rev-vdW-DF2 predicts that Ru(chd)(CO) adsorbed on Al/Ru-terminated RuAl(110) (chd: 1,3-cyclohexadiene) has a net Bader charge on the adsorbate of -1.00 e, a work function change on adsorption (one adsorbate per 1.01 nm²) of -0.71 eV and a highest harmonic wavenumber of the adsorbate of 3094 cm-1.
r²SCAN gives Si on Zr's site next to Sr on Zr's site in monoclinic ZrO2 in P21/c (charge -2) a Bader charge of O (one atom 4.0 Å from the defect's centre) of -1.35 e, a Bader charge of O (one atom 4.1 Å from the defect's centre) of -1.31 e, a Bader charge of O (one atom 4.5 Å from the defect's centre) of -1.34 e, a Bader charge of Zr (one atom 4.6 Å from the defect's centre) of 2.63 e and a Bader charge of Zr (one atom 4.7 Å from the defect's centre) of 2.65 e.
optB88-vdW on rev-vdW-DF2 geometries predicts that an ordered monolayer of the carboxylic acid C7H5F9O2 (R-COOH → RCOO* + H*, R = 1H,1H,2H,2H-perfluorohexyl, H* on a surface anion) on unfunctionalized AlN(101̄0) (grafting density 2.16 molecules/nm², 1 per simulation cell) (remark: not checked against measurements) has a reaction energy per molecule (from the uncoated surface and the gas, negative if favourable) of -5.52 eV.
CCSD(T)//ωB97X-D3(BJ) gives the gas-phase dissociative electron attachment e⁻ + ScCl2(NHtBu) → ScCl(NHtBu) + Cl⁻ (remark: not checked against measurements) a thermochemical threshold energy at 0 K of 1.91 eV.
HISS gives an Au_Si-Ge_Si pair in Si (μ_tot(q = 0) = 3 μB, μ_tot(q = -1) = 2 μB, q = -1 in a metastable atomic configuration) (remark: the spin is unsure; the pair isn't bound at some charges) a mass-weighted displacement ΔQ between the charge states (0/-1) of 2.42 amu^½ Å and a largest displacement of an atom between the charge states (0/-1) of 0.12 Å.
binary-encounter-Bethe (BEB) theory on G0W0 levels//ωB97X-D3(BJ) gives gaseous HfF4(NH3) (name: amminetetrafluorohafnium) (remark: not checked against measurements) a total electron-impact ionization cross section at 200 eV of 10.2 Å², a total electron-impact ionization cross section at 500 eV of 6.65 Å² and a total electron-impact ionization cross section at 1000 eV of 4.21 Å².
binary-encounter-Bethe (BEB) theory on G0W0 levels//ωB97X-D3(BJ) gives gaseous AlMe3(CO) (name: carbonyltrimethylaluminium) (remark: not checked against measurements) a total electron-impact ionization cross section at 10 eV of 0.0597 Å², a total electron-impact ionization cross section at 12 eV of 0.674 Å², a total electron-impact ionization cross section at 15 eV of 2.46 Å², a total electron-impact ionization cross section at 20 eV of 6.14 Å², a total electron-impact ionization cross section at 30 eV of 11.5 Å² and a total electron-impact ionization cross section at 50 eV of 15.5 Å².
GGA-PBEsol predicts that interstitial Fe in wurtzite ZnO in P63mc (charge +3, 5 unpaired electrons) has an on-site force constant of Fe (softest direction) of 11.7 eV/Å², an on-site force constant of Fe (intermediate direction) of 15.4 eV/Å² and an on-site force constant of Fe (stiffest direction) of 26.2 eV/Å².
HISS predicts that a Si dangling bond (backed by one Ge, one O and one Si) with B in place of the Si near the interface of SiO2 on Si0.5Ge0.5(001) strained to Si (0.7 Å into the Si0.5Ge0.5 from interface 2) (remark: one site in one model; shallow levels aren't counted) has a stable charge across the gap of Si0.5Ge0.5 of 0.00 e.
transition-state theory on r2SCAN+rVV10 with PBEsol's prefactor predicts that a single Co adatom on one layer of pseudomorphic Cu on Rh(111) (remark: not checked against measurements; the slab's magnetism may be an artefact; the added element's arrangement is assumed; the prefactor is assumed, and may be tenfold off) has a rate per path of exchange with a surface atom (25 °C) of 5600 s⁻¹, a rate per path of exchange with a surface atom (100 °C) of 310000 s⁻¹, a rate per path of exchange with a surface atom (250 °C) of 3.1e+07 s⁻¹ and a rate per path of exchange with a surface atom (400 °C) of 4e+08 s⁻¹.
r²SCAN predicts that an O atom (bonded to 3 Ga; 3.73 Å from the defect) at interstitial H (charge -1; as H on metal; nearest metals Ga at 1.5 Å, In at 2.7 Å, Ga at 2.8 Å, Ga at 3.5 Å and Ga at 3.6 Å) in a-In-Ga-O (cation ratio In:Ga = 1:2) (remark: not checked against measurements; a learned potential made the glass; usually not the lowest form at this charge; includes a lasting rearrangement of the glass; without the cell's charged background, about 0.2 eV higher per unit of positive charge; with the core hole its sign may differ) has an initial-state O 1s binding-energy shift (relative to its element's mean in the defect-free film) of 0.22 eV and an initial-state O 1s binding-energy shift (relative to the same atom without the defect) of 0.01 eV.
optB86b-vdW on r2SCAN geometries gives vacancy-mediated migration of Zn in TiB₂ in P6/mmm (occupying the Ti lattice site, associated with a missing Ti atom) (remark: the same calculation in r2SCAN missed its lab check; may not be converged with the cell's size; an upper bound) an activation energy of diffusion at a fixed vacancy concentration of 5.09 eV.
r²SCAN predicts that an O atom (neighbours Ga at 1.93 Å (which has 3 O), In at 2.06 Å (5 O), In at 2.08 Å (4 O); 2.99 Å from the defect) at an O vacancy (charge 0; the missing O was bonded to 1 In, 1 Ga and 1 Zn; nearest metals Ga at 1.7 Å, Zn at 1.8 Å, Zn at 2.6 Å, In at 2.9 Å and Ga at 3.7 Å) in amorphous 2:1:2 indium-gallium-zinc oxide (remark: such values missed their lab check; a learned potential made the glass) has a quadrupole coupling C_Q of ¹⁷O of 5.44 MHz and a field-gradient asymmetry η of 0.23.
DD-r2SCAN predicts that a P_Si-V_N pair in beta-Si₃N₄ (on N bonded to 3 Si at 1.74 Å on average, magnetization 0 μB per cell at charge 0 and 1 μB per cell at charge -1) (remark: one charge is never the lowest (negative U); from an extrapolated curve; such barriers missed their lab check, and real ones can be far lower) has a classical capture barrier from the configuration-coordinate curves (electron capture at charge 0) of 0.34 eV.
r2SCAN+rVV10 gives perovskite-type SrZrO₃ co-doped on the Zr sublattice with 1 Al and 1 Ta per 8 formula units (energetically most favorable arrangement found, stress-free cell (P1̄)) (remark: not checked against measurements) a share of O in the valence band edge of 0.96, a share of Zr in the conduction band edge of 0.45, a share of Ta in the conduction band edge of 0.42, a share of O in the conduction band edge of 0.08 and a share of Sr in the conduction band edge of 0.05.
PBE0-D3(BJ)/SMD//B3LYP-D4 with no outer waters predicts that [CrO₂(OH)₂](aq) + C₂H₅NO₂(aq) = [CrO₃(C₂H₅NO₂)](aq) + H₂O (ligand, in any protonation state: glycinate) (remark: not checked against measurements, and ωB97M-V/SMD's mean absolute error on binding constants is 9.3 log units) has a log10 of the equilibrium constant at 25 °C of 3.3.